Na3NbO8 in I-42m; PBEsol (remark: without LO-TO splitting); maximum zone-center phonon frequency (no LO-TO splitting) 904 1/cm
Pt2S2SeTe in P1, P1-ordered, unlike-pair fraction 50%; rev-vdW-DF2; volumetric mass density 8.803 g/cm^3; mean nearest-neighbour (NN) spacing 2.485 angstrom; lattice parameter along the a axis 6.369 angstrom; b-axis length 6.395 angstrom; lattice parameter c 7.514 angstrom
Nb5C4N in R-3m, at 10 GPa; PBEsol; density of states within about 0.2 eV of the Fermi energy 0.366 states/eV per atom
HgZnS2 in R3m; AM05; calculated minimum direct band gap 0.558 eV
CaMgAuSi2 in I-4m2, in the unit cell of SrMgAuSi2; AM05; density of states within about 0.2 eV of the Fermi energy 0.220 states/eV per atom
CaBi2O6 in P-31m, +1% biaxial strain in the (10-10) plane; MN15; calculated band gap 4.39 eV
Rb3NbSe3Te in Cc; HSE06; calculated band gap 2.51 eV
Ta3Ag2 in I4/mmm, on the lattice of Ta3Cu2; r²SCAN+rVV10; density of states within about 0.2 eV of the Fermi energy 0.506 states/eV per atom